DFT results

| crystal | space group | system | method | remark | substitution energy [eV] |
|---|---|---|---|---|---|
| orthorhombic InSc₃O₂ | No. 59 | substitutional Ge on the In site, 1/4 substitution | BLYP | doubtful: it includes the strain energy of another functional's geometry | -0.25 |
| rhombohedral MoNbTa₂C₃ | No. 160 | substitutional Mn on the Ta site (3-fold site), 1/8 substitution | DFT-r2SCAN | - | 0.41 |
| C15 Co₂Nb | No. 227 | substitutional Lu on the Nb site, 1/8 substitution | DFT (LDA) | doubtful: it includes the strain energy of another functional's geometry | 1.35 |
| tetragonal MnCrAs | No. 129 | substitutional Mg on the Mn site, 1/8 substitution | SevenNet-0 (machine-learned potential) | doubtful | -0.20 |